Formula, Symmetry, Case, Method, Surface energy [J m-2]
HfBeBi, Cmcm, (010) surface, r2SCAN+rVV10, 0.23